Computed values

formula; space group; system; method; remark; formation energy at the VBM for charge state 0 [eV]; defect formation enthalpy with the Fermi energy at midgap [eV]
4H-silicon carbide; P6_3mc, #186; lead on the silicon site (PbSi), at the 2b Wyckoff position, CN = 4 (C), d_avg = 1.89 Å, growth conditions most favourable for incorporation, Δμ(Pb) = 0 eV, Δμ(Si) = -0.59 eV, zero = pure element; r2SCAN with HSE06 band edges; "not converged with the cell's size; not checked against measurements"; 4.34; 4.34